Formula, Symmetry, Theory, Result, measured
ZrHfMg2N4, #166, HSE06, calculated band gap 2.12 eV, -
CsCrTe, P4/nmm, r²SCAN+rVV10 fit to orders, magnon bandwidth W from a fit to the energies of magnetic configurations 106 meV; Curie-Weiss temperature from energy mapping -1096 K; magnon velocity vm by energy-mapping analysis 37.5 km s⁻¹, -
CoAsS, P213, PBE, mass per unit volume 6.34 g/cm³; formation energy with respect to competing phases -79 meV/atom; atomization energy per atom 4.14 eV/atom, density = 6330 kg/m³ (cobaltite)
CsFeOSe, Ima2, r2SCAN, maximum local magnetic moment 3.29 μ_B; magnetic polarization J 0.00 T; energetic preference for ferromagnetism over the lowest-lying alternative ordering -518 meV per magnetic atom, -